Simulation summary

hexagonal close-packed palladium
functional: PBE
K0: 168 GPa
lab value: Pd (fcc, Fm-3m): bulk modulus 180.8 GPa

Sc2GaAlS6 in Cm
functional: LDA
V/N: 19.1 Å3/atom